DFT results

1. BN in Fmm2: r2SCAN+rVV10, without spin-orbit coupling, averaged at 300 K, over all directions mean hole mass 0.93 mₑ
2. (102)-oriented PtCo4B3 surface in I4/mcm, #140: r²SCAN surface energy 1.91 J/m²
3. Ba2CuInS4 in I-4: HSE formation energy -1.39 eV per atom
4. vulcanite CuTe in Pmmn: r²SCAN formation energy -0.08 eV per atom; vs experimental value: formation enthalpy -0.13 eV/atom (298 K)
5. CaSb2O4 in P42/mbc: HSE calculated least direct gap 3.61 eV, calculated band gap with spin-orbit coupling 3.58 eV
6. AlZn7Cu16NdGe7S32 in Cm, #8: B3LYP density 4.08 g/cm³, energy above competing phases 30 meV/atom
7. Ca3V2O8 in Fddd: r²SCAN volume 13.6 Å³ per atom
8. Pb2TeO6 in P312, #149: r2SCAN+rVV10 formation energy -1.18 eV per atom
9. YScCoRuGa2 in Pmc21, (011) surface: the study of a molecule's splitting in DFT (r2SCAN, on a path from the gas that only a learned potential relaxed) (remark: on the second side of (011)) barrier to splitting gaseous N2 in r2SCAN 0.00 eV
10. Al3GaAuCu3O8 in R-3m, #166: r²SCAN electronic permittivity by r2SCAN 5.83
11. TaRbTeO6 in Imma, #74: r²SCAN density 5.99 g/cm³, energy above competing phases -80 meV/atom, cohesive energy 5.26 eV/atom
12. InYTe2 in R-3m, #166: r²SCAN density 5.59 g/cm³, energy above competing phases 22 meV/atom, cohesive energy 3.92 eV/atom
13. Mn2Li2O7 in C2/c, #15: r2SCAN+rVV10 calculated band gap 0.09 eV
14. Ca2MgMoO6 in R3, (0001) surface: r²SCAN surface energy 1.16 J/m²
15. Ru4ThCs3Si2P2 in P4/nmm, #129: r2SCAN+rVV10 formation energy -0.73 eV per atom
16. hexagonal MnSb: r²SCAN density 6.79 g/cm³, energy above competing phases -22 meV/atom, cohesive energy 3.12 eV/atom, states at Fermi level 0.41 per eV per atom; vs experimental value: density 6.9 g/cm³